Simulation summary

Within r²SCAN, RuNi3Si8 (space group Pm-3m) (+2.4% biaxial strain in the (001) plane) is found to have a crystallographic density Dx of 5.082 g/cm3, an avg. NN distance rNN of 2.360 angstrom, a d_min(Ru–first shell) of 2.415 angstrom, a distance from Ru to its farthest first-shell neighbor of 2.415 angstrom and a strain perpendicular to the (001) plane of -3.016 %.
spinel CdIn2O4 (space group No. 227) (-1% isotropic strain within the (110) plane) was studied in r²SCAN, where its crystallographic density Dx equals 6.995 g/cm3, its avg. NN distance rNN equals 2.178 angstrom, its d_min(O–first shell) equals 2.174 angstrom, its distance from O to its farthest first-shell neighbor equals 2.195 angstrom and its strain perpendicular to the (110) plane equals 1.019 %. Experiment gives unstrained CdIn2O4 (spinel, Fd-3m) a density of 6.92 g/cm³ (powder).
Within HSE, Rb2BiOF5 (space group No. 107) is found to have a crystallographic density Dx of 4.244 g/cm3, an avg. NN distance rNN of 2.236 angstrom, a length of lattice vector a of 6.278 angstrom and a mean distance d_avg of the 12 nearest atoms from the Rb site of 3.267 angstrom.
Within GGA-PBEsol, Ba3SSe2 (space group No. 15) is found to have a crystallographic density Dx of 4.905 g/cm3, an avg. NN distance rNN of 3.207 angstrom, a length of lattice vector a of 7.935 angstrom, a unit cell dimension b of 13.74 angstrom, a unit-cell edge length c of 7.928 angstrom and a conventional-cell β of 109.5 degrees.
ScPdAgZn (space group No. 216) was studied in r²SCAN, where its crystallographic density Dx equals 8.140 g/cm3, its avg. NN distance rNN equals 2.781 angstrom, its length of lattice vector a equals 6.422 angstrom and its mean distance d_avg of the 8 nearest atoms from the Ag site equals 2.781 angstrom.
Within r²SCAN, BeCd6SeTe6 (space group No. 160) is found to have a crystallographic density Dx of 5.538 g/cm3, an avg. NN distance rNN of 2.729 angstrom, a length of lattice vector a of 4.513 angstrom, a unit-cell edge length c of 77.92 angstrom and a mean distance d_avg of the 4 nearest atoms from the Be site of 2.595 angstrom.
CsCl-type NiAl was studied in GGA-PBEsol, where its crystallographic density Dx equals 6.066 g/cm3, its avg. NN distance rNN equals 2.479 angstrom, its length of lattice vector a equals 2.862 angstrom and its mean distance d_avg of the 8 nearest atoms from the Ni site equals 2.479 angstrom. In the lab, NiAl (Pm-3m) shows a density of 5.86 g/cm³ and a = 2.887 Å (B2 (CsCl type), stoichiometric).
Within r²SCAN, Zr3CoNi2Zn3 (space group No. 189) is found to have a crystallographic density Dx of 7.740 g/cm3, an avg. NN distance rNN of 2.566 angstrom, a length of lattice vector a of 6.866 angstrom, a unit-cell edge length c of 3.396 angstrom and a mean distance d_avg of the 12 nearest atoms from the Zn site of 2.821 angstrom.
BaIn2Se2Te2 (space group No. 66) was studied in r²SCAN, where its crystallographic density Dx equals 5.160 g/cm3, its avg. NN distance rNN equals 2.799 angstrom, its length of lattice vector a equals 7.041 angstrom, its unit cell dimension b equals 11.85 angstrom, its unit-cell edge length c equals 12.04 angstrom and its mean nearest-neighbour (NN) distance of indium for a coordination number of 4 equals 2.718 angstrom.
Within GGA-PBEsol, Hf2NbRh6Zn3 (space group No. 71) is found to have a crystallographic density Dx of 11.88 g/cm3, an avg. NN distance rNN of 2.653 angstrom, a length of lattice vector a of 4.373 angstrom, a unit cell dimension b of 6.160 angstrom, a unit-cell edge length c of 13.11 angstrom and a mean nearest-neighbour (NN) distance of hafnium for a coordination number of 8 of 2.689 angstrom.
Within rVV10, As2S3 (space group Pnma) is found to have a crystallographic density Dx of 3.606 g/cm3, an avg. NN distance rNN of 2.337 angstrom, a length of lattice vector a of 11.38 angstrom, a unit cell dimension b of 3.630 angstrom, a unit-cell edge length c of 10.96 angstrom and an average distance from the As site to its first coordination shell of 2.506 angstrom. Measurements on As2S3 (orpiment, P21/c) find a density of 3.5 g/cm³.
Within r²SCAN, zinc-blende SnC is found to have a crystallographic density Dx of 6.746 g/cm3, an avg. NN distance rNN of 2.186 angstrom, a mean nearest-neighbour (NN) distance of carbon for a coordination number of 4 of 2.186 angstrom and a mean nearest-neighbour (NN) distance of tin for a coordination number of 4 of 2.186 angstrom.
NbZr3Ga2 (space group No. 42) was studied in r²SCAN, where its crystallographic density Dx equals 7.220 g/cm3, its avg. NN distance rNN equals 2.774 angstrom, its length of lattice vector a equals 5.348 angstrom, its unit cell dimension b equals 9.264 angstrom, its unit-cell edge length c equals 9.397 angstrom and its mean distance d_avg of the 15 nearest atoms from the Nb site equals 3.212 angstrom.
Within r²SCAN, Zr3InN (space group No. 221) is found to have a crystallographic density Dx of 7.291 g/cm3, an avg. NN distance rNN of 2.441 angstrom, a length of lattice vector a of 4.509 angstrom and a mean distance d_avg of the 2 nearest atoms from the Zr site of 2.254 angstrom.
Within r²SCAN, ordered AlP0.5As0.5 (space group No. 26) is found to have a crystallographic density Dx of 3.060 g/cm3, an avg. NN distance rNN of 2.393 angstrom, a length of lattice vector a of 3.935 angstrom, a unit cell dimension b of 6.815 angstrom, a unit-cell edge length c of 6.468 angstrom and a mean distance d_avg of the 4 nearest atoms from the As site of 2.449 angstrom.
Hf3NbC2N2 (space group P-6m2) was studied in r²SCAN, where its crystallographic density Dx equals 11.96 g/cm3, its avg. NN distance rNN equals 2.238 angstrom, its length of lattice vector a equals 3.152 angstrom, its unit-cell edge length c equals 10.98 angstrom and its mean distance d_avg of the 6 nearest atoms from the Nb site equals 2.234 angstrom.